DFT results

At the SevenNet-0 (machine-learned potential) level, Nb7Co6 [R-3m] shows a formation energy from the elements of -0.16 eV/atom.
According to revPBE+D3(BJ), InGa2AlS6 [R3] has a formation energy from the elements of -0.87 eV/atom.
According to PBE, Pb₂SSe [Pmm2] has a formation energy from the elements of -0.55 eV/atom.
At the rev-vdW-DF2 level, V2SeTe3 [P3m1] shows a formation energy from the elements of -0.39 eV/atom.
According to rev-vdW-DF2, TaMoSSe₃ [P3m1] has a formation energy from the elements of -0.80 eV/atom.
At the PBEsol level, InGa₂AlSb₄ [P1] (P1 order with 67% unlike pairs) shows a formation energy from the elements of -0.09 eV/atom.
According to PBE, NaScMn₄As₄ [C2/m] (remark: doubtful: it includes the strain energy of another functional's geometry) has a formation energy from the elements of -0.31 eV/atom.
According to SevenNet-0 (machine-learned potential), ZrNb₃O₈ [P2/m] has a formation energy from the elements of -2.64 eV/atom.